{"formula": "Ag5Cl7", "sg": "P-1", "xc": "r2SCAN with spin-orbit coupling", "band gap calculated with r2SCAN including spin-orbit coupling [eV]": 0.00}
{"formula": "NaRa3Ti5Ta3O21", "sg": "Cmc21", "xc": "DFT-r2SCAN", "average volume per atom [Å3/atom]": 13.1}